Calculated properties

in-plane diffusion of the O interstitial within the (101) twin boundary in C54 TiSi2, cell setting with a < b < c / r²SCAN (remark: not checked against measurements) / barrier height for diffusive migration along [010]: 1.11 eV / barrier height for diffusive migration along [-101]: 1.03 eV / migration barrier along the easiest direction, referenced to bulk: 0.57 eV / migration barrier in the easiest direction minus the bulk's, plus the segregation energy: 0.11 eV
bare, unpassivated (0001) surface of the α polymorph of Al2O3, C atom (bonded to 2 H, N and C; 2.9 Å above the adsorbate-free surface's top heavy atom; one of 4 alike) of intact adsorbed Ta(NtBu)(NEt2)3, adsorbate coverage of 0.73 per nm² / r2SCAN on r2SCAN+rVV10 geometries (remark: partly dissociated, with a bond stretched by over 18%) / Bader charge on C in the ground state: 0.36 e / atoms-in-molecules (AIM) charge on C with the core vacancy present and its charge counted: -0.76 e / core-hole-induced increase in the adsorbate's Bader electron count (overestimates CT): 0.11 / max–min spread in initial-state C 1s chemical shifts among like atoms: 0.08 eV
adsorbate-free wurtzite-structure ZnO(10-10), ordered monolayer of the phosphonic acid C10H6F17O3P (R-PO(OH)2 → RPO3H* + H*, R = 1H,1H,2H,2H-perfluorodecyl, H* on a surface anion), coverage 2.39 molecules nm⁻², 2 per surface cell / optB88-vdW on rev-vdW-DF2 geometries (remark: not checked against measurements) / reaction energy per molecule relative to the uncoated surface and gas-phase molecules (negative = favorable): -4.50 eV
InHCl2 + BH3 → InH2Cl + BH2Cl (gas-phase ligand exchange) / PW6B95-D3(BJ)//ωB97X-D3(BJ) (remark: not checked against measurements) / ΔH_r(T = 298 K): 6.7 kJ mol⁻¹
interstitial O near the interface of amorphous HfO2 on amorphous In3GaZn2O8, 5.1 Å into the amorphous HfO2 from interface 1, bonded to 2 Hf + 1 O at charge 0, bonded to 3 Hf at charge -2 / HSE (remark: one site in one model; this method missed its lab check; includes rebonding) / mass-weighted distortion ΔQ (0/-2): 12.3 amu^½ Å
fivefold site on the (01-12) surface of FeF3, reaction Fe* + F* + CH4(g) → Fe(CH3)* + HF(g) at a top Fe atom (originally bonded to 5 F), in-plane supercell area: 1.33 nm2 / r2SCAN+rVV10 (remark: not checked against measurements; its electronic state is in doubt) / ΔE_rxn for the ligand-uptake step: 1.48 eV
ZnSnO3 in non-crystalline form, reaction Zn-O + H2 → Zn-H + H-O of one molecule with one Zn-O bond, single representative site, bond length 2.07 Å, nearest neighbors 4 O for the attacked Zn and 3 Zn and 1 Sn for the leaving O, whose other bonds lie at 80°, 109° and 125° to the breaking bond / r2SCAN on r2SCAN+rVV10 geometries (remark: barely checked against measurements; a learned potential made the glass; other bonds change too; probably about 0.2 eV too low, to judge by coupled cluster on molecules; the search is unsure in glasses with a metal; reducing the cations instead may be far more favourable; includes the molecule's move from another atom, where it may react more easily; a higher saddle may lie on the way) / transition-state energy above the molecule's lowest state beside the bond: 1.18 eV
Ga vacancy near the SiO2/GaN(1-100) interface, at a depth of 0.6 Å in the GaN from interface 2, with 3 N + 1 O as nearest neighbors / r²SCAN (remark: one site in one model; a metastable level in HSE06; a nearby site is lower; a lower state of another sort isn't counted; not converged with the cell's size; the same calculation in HSE06 missed its lab check) / thermodynamic charge transition level ε(-2/-3) referenced to the GaN valence band maximum: 2.20 eV
[Cr(H2PO4)2(H2O)4]+ (solvent: water), octahedral, quartet, ligand bound by 2 phosphoryl O, protonated at phosphoryl O ×4; ligand, in any protonation state: phosphate / ωB97M-V/SMD//B3LYP-D4 with no outer waters / Cr partial atomic charge (IAO): 1.56 e / ⟨q_IAO(H2PO4)⟩ per ligand: -0.62 e / mean IAO charge of the aqua ligands: 0.17 e / highest IAO charge on any H atom: 0.450 e / N_α − N_β on Cr: 2.92
O₂Si≡Si• centre near the SiO2/Si(111) interface, 1.4 Å into the amorphous SiO2 from interface 1, total charge 0, reaction: Si• + HF → Si-F + H / r²SCAN (remark: one path at one site in one model; not checked against measurements) / E(separated products) − E(separated reactants): -0.68 eV
SiO2/4H-SiC structure with polar interfaces, Si atom (bonded to 4 C at 1.91 to 2.01 Å; 2.8 Å from the defect's centre; 1.1 Å into the 4H-SiC from the interface at the C face (000-1) of 4H-SiC) at an O vacancy (charge 0; 0.7 Å into the amorphous SiO2 from the interface at the C face (000-1) of 4H-SiC) in a stack / HSE (remark: one small model of the interface) / Si IAO charge (ground state): 1.02 e
amorphous indium zinc oxide with an atomic In:Zn ratio of 1:3, H on metal at interstitial H (charge -1) / HSE06 on r2SCAN geometries (remark: such values missed their lab check, which had only other elements; a learned potential made the glass; some sites may ionize in a larger cell; some sites aren't minima in HSE06; some sites include a lasting rearrangement of the glass; most sites probably have a lower form) / arithmetic mean of the ²H C_Q magnitudes at 28 sites: 0.058 MHz / min abs(C_Q) for ²H over 28 sites: 0.027 MHz / largest ²H NMR quadrupolar coupling magnitude C_Q in a set of 28 sites: 0.090 MHz / site-to-site variation in the absolute ²H quadrupole coupling constant C_Q (1σ, 28 sites): 0.014 MHz / site-averaged ²H quadrupolar coupling magnitude abs(C_Q) over 3 sites bonded to 1 In and 1 Zn: 0.071 MHz / site-averaged ²H quadrupolar coupling magnitude abs(C_Q) over 4 sites bonded to 1 In and 2 Zn: 0.052 MHz
C2* decomposition to 2 C* over iridium (100) / harmonic transition-state theory on optB88-vdW//rev-vdW-DF2 (remark: the same calculation in rev-vdW-DF2 missed its lab check on barriers) / decadic logarithm of the forward rate coefficient in s⁻¹ at 200 °C: 1.2 / decadic logarithm of the forward rate coefficient in s⁻¹ at 300 °C: 3.3 / decadic logarithm of the forward rate coefficient in s⁻¹ at 400 °C: 4.8 / 300 °C reverse rate constant per site at unit coverages, log10(k/s⁻¹): -6.5
C on O's site with added H near the interface of amorphous SiO2 on amorphous InGaZnO4 (model 2), 1.9 Å into the amorphous InGaZnO4 from interface 1 / HSE (remark: one site in one model; includes a wider rearrangement of the stack; an unsure charge correction; not checked against measurements) / detachment energy of hydrogen as a free atom, with the charge state staying at +4: 1.20 eV
Mg-doped monoclinic HfO2 (P21/c) with 3.12% of cation sites doped, charge-compensating O vacancies on 1.56% of O sites and uncompensated O vacancies on a further 3.12%, cell and ions relaxed to zero stress, single Hf31MgO61 SQS cell / r2SCAN+rVV10 / average Bader charge of Mg: 1.77 e / average Bader charge of Hf: 2.64 e / average Bader charge of O: -1.37 e
diamond cubic Si (space group Fd-3m), Pt on Si's site next to interstitial C, net spin 0 μB at charge 0 and 1 μB at charge -1, in a metastable form at charge 0 / r²SCAN (remark: the same atoms are lower as another defect; a lower electronic state was found; the carrier changes its orbital on the way; such barriers missed their lab check, and real ones can be far lower) / ΔE_b for e⁻ capture (Marcus), initial charge state 0: 0.04 eV
reaction C6H6* → cyclo[CCHCHCHCHCH]* + H* on Si-terminated tetragonal WSi2(112) precovered with 14.5 Si per nm², periodic surface cell of 1.24 square nanometres / r2SCAN+rVV10//rev-vdW-DF2 (remark: the same calculation in rev-vdW-DF2 missed its lab check on clean surfaces' barriers; the surface itself rearranges; the layer rearranges into a lower form than its reference; the search may have missed a lower arrangement of the layer) / E_a,rev (from separately adsorbed products): 1.80 eV
amorphous indium gallium oxide with an atomic In:Ga ratio of 1:2, Ga atom (bonded to 4 O; 3.13 Å from the defect) at an O vacancy holding two H (charge +2; as one H on metal and a hydroxyl; the missing O was bonded to 3 Ga; nearest metals Ga at 1.8 Å, Ga at 2.3 Å, Ga at 2.7 Å, Ga at 3.0 Å and Ga at 3.0 Å) / HSE06 on r2SCAN geometries (remark: such values missed their lab check; a learned potential made the glass) / ⁷¹Ga QCC (C_Q): -15.4 MHz
reaction Al(acac)I2* → AlI2* + acac* on Al/Cu-terminated θ-CuAl2(101), acac: acetylacetonate / harmonic transition-state theory on rev-vdW-DF2 (remark: this method missed its lab check on barriers; the path may rise further; only an estimate, as no saddle converged) / decadic logarithm of the forward rate coefficient in s⁻¹ at 200 °C: 12.5 / decadic logarithm of the forward rate coefficient in s⁻¹ at 300 °C: 13.0 / decadic logarithm of the forward rate coefficient in s⁻¹ at 400 °C: 13.1 / log10 of the reactive sticking probability at 300 °C: 0.0
Cr at the bcc Mo Σ11 (113)[1-10] symmetric tilt boundary, 1 solute atom per 0.99 nm² / r²SCAN (remark: only its sign was checked against measurements) / change in Griffith work of interfacial separation per solute atom (Rice-Wang, negative if embrittling), solute at the energetically preferred site on either fracture surface: 0.09 eV / change in ideal work of separation per area, solute in its most stable free-surface site on either side: 0.01 J m⁻²
Ru(0001), with a quarter layer of O in hcp hollows (2×2), C atom (bonded to 3 H and C; 5.1 Å above the adsorbate-free surface's top heavy atom; one of 3 alike) of intact adsorbed Mo(NtBu)2(NMe2)2, coverage 0.57 per nm² / r2SCAN ΔSCF on r2SCAN+rVV10 geometries (remark: not checked against measurements) / initial-state part of the C 1s shift (relative to C bonded to 3 H and C in gaseous Mo(NtBu)2(NMe2)2, after adding the adsorbate-free surface's work function): 1.86 eV
gaseous InF2I, name: difluoroiodoindium / binary-encounter-Bethe (BEB) theory on G0W0 levels//ωB97X-D3(BJ) (remark: not checked against measurements) / energy of the electron-impact ionisation cross-section maximum: 83 eV
amorphous In-Ga oxide (In:Ga = 2:1), O atom (neighbours In at 2.15 Å (which has 5 O), In at 2.21 Å (5 O), In at 2.22 Å (5 O), In at 2.38 Å (6 O); 2.33 Å from the defect) at an O vacancy (charge 0; the missing O was bonded to 2 In and 1 Ga; nearest metals Ga at 1.6 Å, In at 2.0 Å, In at 2.6 Å, In at 3.1 Å and In at 3.4 Å) / HSE06 on r2SCAN geometries (remark: such values missed their lab check; a learned potential made the glass) / ¹⁷O C_Q: 2.40 MHz / electric field gradient asymmetry parameter: 0.76
monoclinic HfO2 with a fluorinated (001) face carrying bridging fluorine at an areal density of 7.6 nm⁻², surface Hf atom (bonded to 4 O and 2 F, and to N of the adsorbate; 1.0 Å below the adsorbate-free surface's top heavy atom) beside intact adsorbed N2H4, adsorbate coverage of 0.95 per nm² / r2SCAN ΔSCF on r2SCAN+rVV10 geometries (remark: its lab check passed, but had no case like this; one of several forms of this termination; the surface is metastable, as it has a lower form; its calibration, in a metal, may not carry over; less sure for a transition metal in a compound) / BE(Hf 4f7/2) relative to E_vac of the surface prior to adsorption (single-line experimental calibration): 22.68 eV